Calculated properties

| Crystal | Symmetry | Case | Functional | Remark | Work function [eV] |
|---|---|---|---|---|---|
| MnBiSe3(010) | No. 11 | 5.5-Å-thick slab | HISS | doubtful: this k-mesh is coarse for a metal | 5.52 |
| Ru4RhAl5 | P4/m | (101) surface, 10.8 Å film | HSE06 | - | 4.24 |
| Mo2W3Nb(010) | No. 74 | 9.5-Å-thick slab | r2SCAN | - | 4.16 |
| VNbC(010) | No. 12 | 4.5-Å-thick slab | r2SCAN | - | 3.52 |
| MnMo2V6(010) | No. 12 | 4.3-Å-thick slab | WC | - | 4.38 |
| Zn4CuIr3(100) | No. 139 | 6.3-Å-thick slab | r²SCAN+SOC | - | 4.98 |
| CoNi3Cu2 | P4mm | (110) surface, 7.0 Å film | r2SCAN | - | 4.62 |
| LaMg8Sb6(10-11) | No. 148 | 13.3-Å-thick slab | PBEsol | - | 3.83 |
| Cu3Pd2Y2(001) | No. 12 | 11.8-Å-thick slab | r2SCAN | - | 4.06 |
| Cu2Ti | - | (10-10) surface slab, film thickness ~7 Å | HSE06 | - | 4.79 |
| PtCoFe(11-20) | No. 187 | 4.1-Å-thick slab | r2SCAN | - | 4.80 |
| ZnIrLa(11-20) | No. 187 | 8.6-Å-thick slab | GAM | - | 3.44 |
| RhTaP(001) | No. 62 | 7.1-Å-thick slab | r²SCAN+D3(BJ)-ATM | - | 4.22 |
| Al4Co3Mn(110) | No. 123 | 8.0-Å-thick slab | r2SCAN | doubtful | 4.81 |
| Cu5Ta(101) | No. 123 | 7.8-Å-thick slab | r²SCAN+SOC | - | 4.50 |
| Ir2Lu5(001) | No. 15 | 3.5-Å-thick slab | HSE06 | - | 2.65 |
| CrVTaC2(11-20) | No. 160 | 5.9-Å-thick slab | HSE06 | doubtful | 3.85 |
| BaNiGa3 | I4mm | (100) surface, 6.6 Å film | r²SCAN+rVV10 | - | 3.35 |
| Al | - | (001) surface slab, film thickness ~12 Å | LDA | - | 4.40 |
| Al8Mo2Nb(100) | No. 12 | 9.1-Å-thick slab | r2SCAN | - | 3.87 |
| Ni2CoVSi5(010) | No. 44 | 7.6-Å-thick slab | PBEsol | - | 4.83 |
| Zn2BaSb2(100) | No. 129 | 5.0-Å-thick slab | r²SCAN+SOC | - | 3.94 |
| Ga2Mg4Sr(100) | No. 65 | 6.8-Å-thick slab | HISS | - | 3.53 |
| TaCo2Te3 | P21/m | sheet, 2 layers | vdW-DF | - | 4.40 |